First-principles data

Calculations on AlMe2(OiPr) adsorbed on bare Cu(111) (coverage 0.67 per nm², intact) with r2SCAN+rVV10 yield a min. d(Al–Cu), adsorbate Al to surface Cu of 2.65 Å, a min. d(O–Cu), adsorbate O to surface Cu of 2.01 Å, a largest Δd(Al-O) on adsorption of 0.101 Å, a largest Δd(Al-C) on adsorption of 0.034 Å and a largest Δd(C-O) on adsorption of 0.019 Å. Calculations on AlH2Cl adsorbed on Al-terminated θ-CuAl2(001) with rev-vdW-DF2 yield a minimum bond length from adsorbed-species aluminum to surface copper of 2.48 Å, a shortest Al_ads–Al_surf distance of 2.70 Å, a minimum bond length from adsorbed-species hydrogen to surface aluminum of 1.76 Å, an Al-Cl bond length of the adsorbed species of 2.14 Å and a d$_{max}$(Al-H) within the adsorbate of 1.76 Å.